Computed values

crystal & case & method & remark & energy change on moving the solute from a substitutional site in bulk CoSi$_2$ to the most stable segregation site [eV] \\
\hline
Ni replacing Co at the Σ11 (113)[1$\bar{1}$0] STGB in fluorite-structure CoSi$_2$ & one solute atom per 0.94 nm² & r2SCAN & not checked against measurements & 0.12 \\